Simulation summary

| Formula | Symmetry | Case | Method | Result |
|---|---|---|---|---|
| Y2AgGe | Amm2 | - | HSE06 hybrid DFT | density of states within about 0.2 eV of the Fermi level 0.453 states/eV per atom; mean Fermi velocity 3.489 10⁵ m/s; shear modulus (Hill average) 45.14 GPa; Young's modulus (Hill average) 112.4 GPa; Poisson's ratio (Hill average) 0.245; longitudinal speed of sound in a polycrystal 4.678 km/s |
| zinc silicon arsenide | R3m | biaxial ε∥ = +1%, (11-20) plane | SG4 | density of states within about 0.2 eV of the Fermi level 0.157 states/eV per atom; mean Fermi velocity 4.415 10⁵ m/s; energy relative to the unstrained cell 1.547 meV/atom; mean in-plane stress, positive in tension 1.095 GPa |
| CuTiB | Cmcm | biaxial ε∥ = -0.75%, (001) plane | DFT-LDA | density of states within about 0.2 eV of the Fermi level 0.357 states/eV per atom; energy relative to the unstrained cell 1.520 meV/atom; mean in-plane stress, positive in tension -3.183 GPa |
| IrY2Si | Amm2 | uniaxially strained by +1% along [001] | r2SCAN meta-GGA | density of states within about 0.2 eV of the Fermi level 0.627 states/eV per atom; mean Fermi velocity 3.289 10⁵ m/s; energy relative to the unstrained cell 0.409 meV/atom; uniaxial stress, positive in tension 0.680 GPa |
| Ga3Y | Pm-3m | - | WC | density of states within about 0.2 eV of the Fermi level 0.410 states/eV per atom; mean Fermi velocity 7.580 10⁵ m/s |
| GaAuTe2 | P3m1 | - | r2SCAN+rVV10 | density of states within about 0.2 eV of the Fermi level 0.605 states/eV per atom |
| HfMo3C2N2 | P3m1 | - | DFT (PBEsol) | density of states within about 0.2 eV of the Fermi level 0.324 states/eV per atom; shear modulus (Hill average) 214.4 GPa; Young's modulus (Hill average) 528.8 GPa; elastic constant C11 547.9 GPa; elastic constant C12 179.9 GPa; elastic constant C13 203.4 GPa |
| ZnCu6Au | P4/mmm | - | LDA (VWN) | density of states within about 0.2 eV of the Fermi level 0.266 states/eV per atom |
| SnLa4P | P4/mmm | - | MS1 | density of states within about 0.2 eV of the Fermi level 0.848 states/eV per atom |
| ZrRuNiGa | F-43m | - | BEEF-vdW | density of states within about 0.2 eV of the Fermi level 0.741 states/eV per atom; mean Fermi velocity 3.438 10⁵ m/s |
| Zr2ScN | Cmmm | - | HSE06 hybrid DFT | density of states within about 0.2 eV of the Fermi level 0.555 states/eV per atom; mean Fermi velocity 4.474 10⁵ m/s; shear modulus (Hill average) 32.81 GPa; Young's modulus (Hill average) 89.79 GPa; Poisson's ratio (Hill average) 0.368; longitudinal speed of sound in a polycrystal 5.347 km/s |
| In3Co2Nb3 | P-62m | - | DFT (PBEsol) | density of states within about 0.2 eV of the Fermi level 0.543 states/eV per atom; spin polarisation near the Fermi level -9.41 %; largest spin moment on one atom 0.789 μB |